crystal; symmetry; case; method; remark; Q_vac (equilibrium, from the most stable site) [eV]
cubic Rh; Fm-3m; Hf impurity; RPBE on r²SCAN geometries; the same calculation in r2SCAN missed its lab check on differences between solutes; 3.29
cubic W; Im-3m; Ni impurity; optB86b-vdW on r²SCAN geometries; the same calculation in r2SCAN missed its lab check on differences between solutes; 4.65
hexagonal Ru; P6_3/mmc; Co impurity; optB86b-vdW on r²SCAN geometries; the same calculation in r2SCAN missed its lab check on differences between solutes; 4.86